Relaxed structures from a DFT study of interstitial As at the 30° Shockley partial in Si (Fd-3m)

They can include metastable forms and reference structures, such as a clean host or a free molecule. Learned potentials proposed many of the starting structures, and made any amorphous part.

The defect in the dipole's cell (AsSi576, charge +1), relaxed in r2SCAN:
577
Lattice="20.5541 -18.8822 0.9265 19.5229 18.8822 -0.7957 0 0 15.3992" pbc="T T T"
Si 12.007 9.013 -0.305
Si 27.568 9.828 -0.269
Si 25.377 6.684 -0.19
Si 25.361 9.03 -0.189
Si 14.247 9.793 -0.185
Si 16.549 3.528 -0.09
Si 16.502 5.883 -0.148
Si 23.169 5.89 -0.136
Si 18.726 6.666 -0.125
Si 18.713 9.022 -0.13
Si 20.934 9.808 -0.132
Si 14.287 12.158 -0.15
Si 20.947 12.164 -0.095
Si 16.523 12.948 -0.092
Si 23.164 12.953 -0.128
Si 23.201 15.308 -0.057
Si 16.594 15.306 -0.007
Si 18.827 16.107 0
Si 12.377 -0.412 0.138
Si 14.549 0.386 0.063
Si 25.719 -2.723 0.221
Si 12.422 -2.779 0.264
Si 28.069 -6.675 0.404
Si 10.29 -6.034 0.435
Si 10.285 -3.726 0.437
Si 8.05 -6.723 0.556
Si 30.362 -6.046 0.574
Si 5.883 -2.771 0.675
Si 5.953 -0.39 0.853
Si 3.789 0.411 0.948
Si 30.792 -3.801 0.966
Si 32.897 -2.788 1.078
Si 39.555 -0.406 1.079
Si 37.362 0.397 1.137
Si 4.064 2.765 1.167
Si 6.333 3.528 1.246
Si 32.865 -0.4 1.347
Si 6.377 5.892 1.321
Si 33.121 3.609 1.437
Si 33.135 5.948 1.478
Si 8.627 6.638 1.522
Si 30.915 2.867 1.632
Si 28.701 6.719 1.597
Si 28.689 9.058 1.626
Si 10.906 9.766 1.625
Si 9.184 -0.624 1.717
Si 10.948 2.693 1.681
Si 13.14 5.872 1.688
Si 26.501 5.911 1.72
Si 24.253 9.806 1.747
Si 28.869 -0.346 1.809
Si 24.34 2.753 1.829
Si 13.173 3.51 1.762
Si 26.534 3.56 1.755
Si 19.842 5.882 1.808
Si 15.371 6.659 1.764
Si 22.057 6.668 1.792
Si 15.369 9.018 1.755
Si 22.039 9.021 1.789
Si 17.598 9.805 1.795
Si 17.624 12.163 1.835
Si 24.257 12.154 1.779
Si 19.849 12.954 1.842
Si 24.457 0.399 1.909
Si 17.676 2.742 1.857
Si 19.892 3.528 1.856
Si 19.905 15.311 1.923
Si 22.125 16.111 1.893
Si 15.591 -0.402 2.037
Si 22.256 -0.397 1.956
Si 11.244 0.367 2.035
Si 17.795 0.39 1.993
Si 17.964 -16.115 2.102
Si 20.19 -15.319 2.084
Si 20.166 -3.537 2.103
Si 15.722 -2.755 2.123
Si 22.379 -2.749 2.104
Si 20.24 -12.961 2.153
Si 15.823 -12.158 2.206
Si 22.47 -12.178 2.169
Si 15.822 -9.809 2.229
Si 22.487 -9.818 2.195
Si 18.037 -9.027 2.191
Si 24.722 -9.041 2.242
Si 18.013 -6.675 2.176
Si 24.705 -6.677 2.214
Si 13.57 -5.906 2.241
Si 20.229 -5.89 2.164
Si 13.525 -3.553 2.19
Si 26.913 -3.538 2.155
Si 11.389 -9.064 2.346
Si 26.943 -5.897 2.3
Si 9.171 -2.883 2.328
Si 30.923 0.609 2.268
Si 29.208 -9.862 2.411
Si 11.376 -6.726 2.37
Si 29.151 -2.713 2.352
Si 31.51 -6.758 2.54
Si 6.945 -5.953 2.5
Si 6.963 -3.615 2.55
Si 33.757 -5.954 2.718
Si 7.257 0.366 2.701
Si 33.974 -3.606 2.929
Si 36.166 -2.779 2.913
Si 2.72 -0.403 2.867
Si 0.529 0.401 2.924
Si 36.321 -0.412 3.076
Si 34.158 0.395 3.168
Si 7.477 2.705 3.154
Si 34.21 2.774 3.317
Si 32.028 6.715 3.421
Si 9.747 3.428 3.539
Si 29.796 3.71 3.52
Si 9.755 5.818 3.484
Si 29.789 6.021 3.53
Si 11.997 6.618 3.599
Si 12.017 8.988 3.575
Si 27.582 9.814 3.578
Si 14.314 2.733 3.728
Si 27.657 2.762 3.66
Si 16.496 5.879 3.705
Si 23.18 5.888 3.711
Si 18.72 6.665 3.726
Si 25.389 6.684 3.654
Si 18.711 9.021 3.721
Si 25.368 9.032 3.658
Si 14.252 9.782 3.682
Si 20.933 9.81 3.718
Si 14.289 12.145 3.729
Si 23.172 12.959 3.72
Si 27.69 0.382 3.759
Si 21.02 2.744 3.787
Si 16.539 3.523 3.762
Si 23.227 3.534 3.754
Si 20.952 12.167 3.755
Si 16.526 12.941 3.775
Si 23.222 15.315 3.791
Si 18.948 -0.397 3.907
Si 25.517 -0.4 3.868
Si 14.432 0.384 3.943
Si 21.149 0.392 3.879
Si 16.641 15.297 3.904
Si 18.852 16.106 3.889
Si 21.277 -16.113 4.003
Si 23.519 -15.32 4.026
Si 16.842 -3.542 4.046
Si 23.534 -3.542 4.035
Si 19.048 -2.75 4.017
Si 12.221 -0.43 4.045
Si 16.893 -15.308 4.053
Si 16.921 -12.953 4.114
Si 23.577 -12.96 4.097
Si 19.141 -12.169 4.087
Si 19.147 -9.814 4.113
Si 21.371 -9.032 4.116
Si 21.349 -6.676 4.096
Si 16.901 -5.893 4.101
Si 23.576 -5.897 4.123
Si 12.412 -2.775 4.119
Si 25.764 -2.746 4.06
Si 25.82 -12.187 4.162
Si 12.508 -9.835 4.242
Si 25.846 -9.819 4.182
Si 14.713 -9.03 4.163
Si 14.691 -6.681 4.153
Si 28.089 -9.043 4.302
Si 28.103 -6.661 4.253
Si 10.246 -5.914 4.291
Si 10.224 -3.554 4.3
Si 30.439 -3.471 4.341
Si 8.047 -6.722 4.406
Si 30.352 -5.864 4.367
Si 5.923 -2.789 4.519
Si 6.133 -0.427 4.641
Si 32.711 -2.735 4.724
Si 30.938 0.608 4.709
Si 3.925 0.394 4.753
Si 39.512 -0.404 4.98
Si 4.083 2.758 5.008
Si 32.999 -0.393 5.053
Si 37.323 0.404 5.051
Si 6.347 3.52 5.08
Si 6.386 5.889 5.162
Si 33.134 3.615 5.257
Si 33.14 5.952 5.324
Si 30.933 2.864 5.358
Si 8.633 6.644 5.367
Si 10.882 9.833 5.448
Si 10.921 2.677 5.548
Si 28.696 6.725 5.489
Si 28.688 9.061 5.496
Si 28.975 -0.363 5.627
Si 13.159 3.49 5.623
Si 26.54 3.542 5.592
Si 13.133 5.853 5.552
Si 26.501 5.9 5.566
Si 15.367 6.647 5.622
Si 22.057 6.669 5.634
Si 15.37 9.007 5.615
Si 22.039 9.021 5.635
Si 24.25 9.811 5.589
Si 24.252 12.156 5.63
Si 17.678 2.744 5.701
Si 24.341 2.747 5.681
Si 19.891 3.53 5.699
Si 19.842 5.884 5.653
Si 17.6 9.796 5.651
Si 17.629 12.154 5.692
Si 19.855 12.951 5.695
Si 22.148 16.111 5.748
Si 15.623 -0.403 5.838
Si 22.241 -0.401 5.829
Si 17.816 0.392 5.809
Si 24.437 0.393 5.795
Si 19.932 15.307 5.789
Si 20.189 -15.314 5.944
Si 20.175 -3.538 5.947
Si 22.394 -2.753 5.942
Si 17.963 -16.109 5.967
Si 20.239 -12.957 6.007
Si 22.468 -12.171 6.022
Si 22.488 -9.812 6.046
Si 18.039 -9.025 6.042
Si 18.012 -6.673 6.028
Si 20.229 -5.891 6.014
Si 13.527 -3.558 6.036
Si 26.926 -3.514 6.03
Si 15.721 -2.756 5.96
Si 11.086 0.346 5.987
Si 15.828 -12.154 6.051
Si 15.823 -9.806 6.079
Si 24.723 -9.033 6.093
Si 24.716 -6.67 6.063
Si 13.575 -5.909 6.082
Si 26.952 -5.88 6.141
Si 29.163 -2.686 6.125
Si 11.388 -9.067 6.17
Si 11.379 -6.731 6.17
Si 29.206 -9.854 6.257
Si 31.462 -6.663 6.349
Si 9.146 -2.873 6.307
Si 6.94 -5.955 6.354
Si 6.947 -3.619 6.429
Si 33.708 -5.907 6.553
Si 33.764 -3.54 6.68
Si 36.023 -2.765 6.721
Si 2.785 -0.401 6.671
Si 0.594 0.403 6.743
Si 7.091 0.396 6.656
Si 9.14 -0.621 6.964
Si 36.165 -0.398 6.954
Si 7.448 2.726 7.025
Si 33.957 0.425 7.064
Si 34.162 2.788 7.171
Si 9.747 5.829 7.336
Si 32.03 6.72 7.269
Si 9.732 3.441 7.395
Si 29.846 3.558 7.354
Si 29.829 5.916 7.371
Si 11.985 6.647 7.439
Si 11.996 9.03 7.403
Si 27.568 9.83 7.426
Si 27.655 2.779 7.513
Si 25.372 6.692 7.485
Si 25.36 9.036 7.498
Si 14.238 9.805 7.519
Si 27.834 0.43 7.562
Si 14.331 2.728 7.576
Si 21.008 2.744 7.631
Si 16.549 3.525 7.612
Si 23.213 3.538 7.594
Si 16.505 5.879 7.557
Si 23.168 5.89 7.556
Si 18.728 6.664 7.577
Si 18.716 9.019 7.575
Si 20.937 9.806 7.57
Si 14.266 12.174 7.556
Si 20.95 12.162 7.61
Si 16.508 12.952 7.611
Si 23.167 12.954 7.574
Si 25.624 -0.389 7.693
Si 21.098 0.391 7.726
Si 16.565 15.311 7.707
Si 23.212 15.308 7.653
Si 18.809 16.108 7.713
Si 21.293 -16.111 7.85
Si 12.377 -0.413 7.838
Si 18.899 -0.399 7.761
Si 14.549 0.383 7.763
Si 16.865 -15.314 7.907
Si 23.533 -15.321 7.868
Si 23.582 -12.962 7.942
Si 19.133 -12.172 7.939
Si 21.353 -6.675 7.945
Si 16.829 -3.54 7.89
Si 23.526 -3.534 7.886
Si 19.033 -2.752 7.853
Si 25.753 -2.739 7.911
Si 16.91 -12.957 7.966
Si 25.825 -12.192 8.007
Si 19.146 -9.816 7.963
Si 25.846 -9.823 8.03
Si 14.708 -9.033 8.013
Si 21.37 -9.032 7.966
Si 14.681 -6.684 8.005
Si 16.891 -5.893 7.951
Si 23.579 -5.892 7.969
Si 12.422 -2.78 7.963
Si 12.494 -9.817 8.092
Si 28.09 -6.658 8.101
Si 10.291 -6.034 8.133
Si 10.286 -3.726 8.136
Si 30.34 -3.441 8.146
Si 28.085 -9.04 8.151
Si 30.324 -5.833 8.223
Si 8.051 -6.722 8.253
Si 5.891 -2.771 8.381
Si 32.605 -2.716 8.586
Si 5.956 -0.39 8.556
Si 3.792 0.413 8.652
Si 39.551 -0.405 8.786
Si 37.358 0.398 8.846
Si 4.066 2.767 8.869
Si 6.334 3.532 8.947
Si 32.827 -0.37 8.997
Si 6.377 5.896 9.021
Si 33.116 3.614 9.133
Si 33.134 5.952 9.177
Si 8.627 6.647 9.222
Si 30.902 2.895 9.324
Si 28.697 6.73 9.291
Si 28.689 9.065 9.322
Si 10.874 9.845 9.298
Si 9.187 -0.625 9.419
Si 10.949 2.693 9.381
Si 26.51 3.604 9.409
Si 13.14 5.873 9.385
Si 26.489 5.942 9.396
Si 24.256 9.805 9.441
Si 24.33 2.761 9.516
Si 13.174 3.511 9.461
Si 19.844 5.879 9.507
Si 15.37 6.662 9.464
Si 22.059 6.667 9.488
Si 15.365 9.024 9.452
Si 22.043 9.018 9.487
Si 17.596 9.807 9.494
Si 17.616 12.166 9.533
Si 24.261 12.152 9.477
Si 19.844 12.954 9.542
Si 22.238 -0.394 9.639
Si 28.821 -0.347 9.57
Si 24.433 0.405 9.581
Si 17.677 2.74 9.556
Si 19.892 3.526 9.553
Si 19.897 15.311 9.623
Si 22.121 16.11 9.596
Si 15.592 -0.404 9.735
Si 11.246 0.367 9.735
Si 17.796 0.388 9.69
Si 17.963 -16.115 9.806
Si 20.189 -15.318 9.787
Si 20.147 -3.539 9.785
Si 15.724 -2.757 9.82
Si 22.35 -2.748 9.767
Si 20.239 -12.961 9.854
Si 15.823 -12.155 9.905
Si 22.469 -12.178 9.869
Si 15.821 -9.807 9.928
Si 22.485 -9.819 9.895
Si 18.036 -9.027 9.89
Si 24.718 -9.039 9.941
Si 18.011 -6.675 9.874
Si 24.703 -6.677 9.913
Si 13.572 -5.905 9.94
Si 20.227 -5.892 9.859
Si 13.527 -3.553 9.888
Si 26.885 -3.521 9.884
Si 30.884 0.636 9.921
Si 11.39 -9.062 10.045
Si 26.934 -5.885 9.99
Si 9.177 -2.884 10.03
Si 29.106 -2.677 9.972
Si 29.202 -9.852 10.106
Si 11.377 -6.725 10.069
Si 31.446 -6.648 10.196
Si 6.949 -5.955 10.2
Si 6.972 -3.617 10.253
Si 33.698 -5.904 10.397
Si 7.26 0.367 10.402
Si 33.726 -3.541 10.516
Si 36.003 -2.773 10.564
Si 2.718 -0.403 10.569
Si 0.527 0.401 10.626
Si 36.277 -0.417 10.765
Si 34.107 0.381 10.862
Si 7.479 2.707 10.854
Si 34.191 2.764 11.014
Si 32.029 6.722 11.121
Si 9.748 3.431 11.238
Si 29.784 3.738 11.212
Si 9.755 5.822 11.179
Si 29.786 6.043 11.228
Si 12.002 9.018 11.24
Si 27.58 0.548 11.344
Si 27.607 2.879 11.328
Si 11.992 6.639 11.282
Si 25.385 6.692 11.347
Si 27.585 9.814 11.279
Si 14.317 2.732 11.426
Si 23.223 3.538 11.448
Si 16.498 5.879 11.402
Si 23.179 5.891 11.409
Si 18.722 6.664 11.425
Si 18.712 9.021 11.418
Si 25.368 9.037 11.356
Si 14.238 9.806 11.366
Si 20.935 9.808 11.416
Si 14.264 12.175 11.399
Si 23.174 12.954 11.419
Si 25.467 -0.374 11.549
Si 21.018 2.745 11.484
Si 16.542 3.522 11.461
Si 20.953 12.165 11.451
Si 16.505 12.952 11.462
Si 23.224 15.311 11.487
Si 18.945 -0.397 11.605
Si 14.437 0.383 11.643
Si 21.145 0.393 11.573
Si 16.557 15.311 11.551
Si 18.796 16.107 11.561
Si 21.275 -16.114 11.704
Si 23.518 -15.32 11.726
Si 16.844 -3.541 11.745
Si 23.447 -3.542 11.71
Si 19.049 -2.75 11.712
Si 25.637 -2.733 11.709
Si 12.224 -0.43 11.745
Si 16.877 -15.316 11.752
Si 16.914 -12.96 11.813
Si 23.574 -12.962 11.797
Si 19.134 -12.174 11.787
Si 19.141 -9.818 11.813
Si 21.364 -9.037 11.815
Si 21.341 -6.681 11.795
Si 16.902 -5.893 11.801
Si 23.563 -5.897 11.816
Si 12.418 -2.775 11.821
Si 25.817 -12.188 11.862
Si 12.511 -9.83 11.942
Si 25.84 -9.821 11.881
Si 14.715 -9.027 11.863
Si 14.693 -6.679 11.853
Si 28.084 -6.664 11.943
Si 28.081 -9.044 12.001
Si 10.248 -5.914 11.992
Si 10.23 -3.554 12.001
Si 30.314 -3.431 11.986
Si 8.05 -6.723 12.107
Si 30.311 -5.828 12.085
Si 5.926 -2.79 12.217
Si 6.133 -0.428 12.34
Si 30.893 0.622 12.362
Si 32.6 -2.727 12.455
Si 3.926 0.394 12.451
Si 39.492 -0.406 12.671
Si 37.298 0.395 12.741
Si 4.084 2.757 12.707
Si 32.936 -0.394 12.758
Si 6.347 3.519 12.779
Si 6.386 5.887 12.861
Si 30.911 2.867 13.046
Si 33.12 3.606 12.957
Si 33.136 5.946 13.024
Si 8.632 6.642 13.065
Si 10.885 9.82 13.137
Si 28.801 -0.186 13.165
Si 10.922 2.679 13.245
Si 13.131 5.861 13.237
Si 28.697 6.728 13.195
Si 28.69 9.063 13.2
Si 13.159 3.495 13.315
Si 26.518 3.586 13.291
Si 26.49 5.93 13.272
Si 15.365 6.653 13.312
Si 22.06 6.668 13.336
Si 15.365 9.015 13.297
Si 22.04 9.019 13.335
Si 17.597 9.801 13.341
Si 24.253 9.804 13.294
Si 24.253 12.151 13.332
Si 28.753 -2.5 13.44
Si 17.681 2.743 13.402
Si 24.33 2.763 13.383
Si 19.895 3.529 13.402
Si 19.845 5.882 13.353
Si 17.623 12.16 13.376
Si 19.851 12.952 13.385
Si 22.134 16.11 13.431
Si 15.628 -0.403 13.54
Si 22.227 -0.396 13.529
Si 17.822 0.392 13.513
Si 24.417 0.409 13.49
Si 19.91 15.309 13.458
Si 20.18 -15.319 13.642
Si 22.373 -2.748 13.647
Si 17.95 -16.117 13.663
Si 20.232 -12.963 13.706
Si 22.462 -12.177 13.722
Si 22.48 -9.819 13.745
Si 18.036 -9.028 13.743
Si 18.01 -6.675 13.73
Si 20.226 -5.891 13.715
Si 13.533 -3.556 13.739
Si 20.162 -3.537 13.654
Si 26.703 -3.542 13.67
Si 15.729 -2.756 13.664
Si 11.087 0.347 13.685
Si 15.823 -12.158 13.751
Si 15.821 -9.808 13.779
Si 24.713 -9.042 13.793
Si 24.697 -6.68 13.763
Si 13.577 -5.908 13.783
Si 26.932 -5.894 13.83
Si 11.39 -9.065 13.872
Si 11.381 -6.73 13.871
Si 29.205 -9.858 13.95
Si 31.475 -6.681 14.021
Si 9.147 -2.873 14.006
Si 6.94 -5.957 14.055
Si 6.948 -3.62 14.128
Si 33.716 -5.915 14.256
Si 33.753 -3.552 14.381
Si 36.012 -2.769 14.417
Si 2.781 -0.403 14.363
Si 0.587 0.4 14.433
Si 7.091 0.395 14.354
Si 9.141 -0.621 14.662
Si 36.147 -0.402 14.651
Si 7.448 2.724 14.723
Si 33.93 0.402 14.769
Si 34.147 2.77 14.872
Si 9.748 5.826 15.033
Si 32.031 6.718 14.97
Si 9.732 3.439 15.093
Si 29.848 3.545 15.061
Si 29.832 5.908 15.075
Si 11.99 6.636 15.133
Si 27.788 0.485 15.229
Si 27.638 2.819 15.209
As 30.044 -1.946 15.292
Si 14.33 2.732 15.273
Si 21.011 2.744 15.338
Si 23.217 3.539 15.306
Si 25.603 -0.372 15.391
Si 21.106 0.39 15.44
Si 21.289 -16.114 15.545
Si 18.905 -0.398 15.469
Si 16.853 -15.324 15.605
Si 23.53 -15.324 15.566
Si 23.58 -12.965 15.64
Si 19.128 -12.177 15.638
Si 21.349 -6.676 15.646
Si 16.835 -3.539 15.599
Si 23.504 -3.532 15.599
Si 19.04 -2.75 15.568
Si 16.904 -12.964 15.664
Si 25.823 -12.198 15.706
Si 19.142 -9.819 15.663
Si 25.842 -9.83 15.728
Si 14.708 -9.033 15.714
Si 21.367 -9.034 15.667
Si 14.682 -6.684 15.706
Si 16.892 -5.892 15.653
Si 23.575 -5.891 15.672
Si 12.494 -9.818 15.792
Si 28.085 -9.057 15.849
